First-principles data

We ran r2SCAN molecular dynamics on the recoil ejection of O from the surface of rearranged form of fluorinated wurtzite ZnO(10-10), with F (O recoil at polar 25° from the outward normal, random open azimuth, O 1.73 Å below the topmost atom with 3 bonds to surface Zn atoms, 1.34 nm² slab cell, 0 K) (remark: not checked against measurements) and found that its estimated outward kinetic energy E_k retained by the oxygen atom after ejection by a recoil of 7.681 eV is 0.14 eV, its estimated outward kinetic energy E_k retained by the oxygen atom after ejection by a recoil of 8.103 eV is 0.49 eV and its estimated outward kinetic energy E_k retained by the oxygen atom after ejection by a recoil of 10.67 eV is 2.67 eV.